Calculated properties

Within PET-OMat-S (machine-learned potential), a Se(i)^× center in MgZn5Se3Te3 (P3m1, #156) (36-atom cell, from the pure elements) is found to have an E_form of 0.91 eV.
Within PET-OMAD-S (machine-learned potential), a neutral Ru-on-Cu antisite (next to 8 Al, 3 Cu and 3 Ru) in RuCuAl2 (Cmmm) (32-atom cell, from the pure elements) is found to have an E_form of -0.68 eV.
A Mg(Zn)^× center in MgZnO2 (P3m1, #156) (36-atom cell, from the pure elements) was studied in GGA-PBE, where its E_form equals -2.44 eV.
Within MACE-MPA-0 (machine-learned potential), a V(N)^× center in HfTaCN (R3m, #160) (28-atom cell, from the pure elements) is found to have an E_form of 2.70 eV.
Within GGA-PBEsol, a V(Nb)^× center in Nb2CSn MAX phase (32-atom cell, from the pure elements) is found to have an E_form of 3.00 eV.
A neutral Ta vacancy in TaNbN2 (P-6m2) (36-atom cell, from the pure elements) was studied in r²SCAN (remark: doubtful: it includes the strain energy of another functional's geometry), where its E_form equals 3.32 eV.
Within GGA-PBE, a V(C)^× center (site 1 of 6) in SnSiC2 (P3m1, #156) (36-atom cell, from the pure elements) (remark: doubtful: it includes the strain energy of another functional's geometry) is found to have an E_form of 0.94 eV.
A C(i)^× center in monoclinic BaBiO3 (C2/m, #12) (30-atom cell, from the pure elements) was studied in SevenNet-0 (machine-learned potential), where its E_form equals 0.98 eV.
Within GGA-PBEsol, a V(Ba)^× center in rhombohedral BaTiO3 (R3m, #160) (35-atom cell, from the pure elements) (remark: doubtful: it includes the strain energy of another functional's geometry) is found to have an E_form of 9.36 eV.
Within r²SCAN, a neutral Cd-on-Te antisite in Cd2TeSe (C222) (under -3.6% of biaxial strain in the (110) plane ({100} on the underlying cubic axes), 32-atom cell, from the pure elements) (remark: doubtful: it includes the strain energy of another functional's geometry) is found to have an E_form of 2.42 eV.
A neutral Si vacancy (site 3 of 5) in Si5C (C2/m) (24-atom cell, C-rich) was studied in MACE-MPA-0 (machine-learned potential), where its E_form equals 1.85 eV.
A B(i)^× center in FeCoNi (Imm2, #44) (27-atom cell, from the pure elements) was studied in SevenNet-0 (machine-learned potential), where its E_form equals -0.04 eV.
A neutral N vacancy (site 4 of 4) in Ge2SiN4 (Cc) (28-atom cell, from the pure elements) was studied in r²SCAN, where its E_form equals 2.78 eV.
Within MACE-MPA-0 (machine-learned potential), a neutral Br interstitial in K3Cl2Br (P-6m2) (24-atom cell, from the pure elements) is found to have an E_form of 0.59 eV.
A Cu(i)^× center in In2AsP (P-4m2, #115) (32-atom cell, from the pure elements) was studied in vdW-DF-cx (remark: doubtful: it includes the strain energy of another functional's geometry), where its E_form equals 1.95 eV.
A V(B)^× center in a sheet of BP (32-atom cell, P-rich) was studied in DFT-LDA (remark: doubtful: it includes the strain energy of another functional's geometry), where its E_form equals 4.40 eV.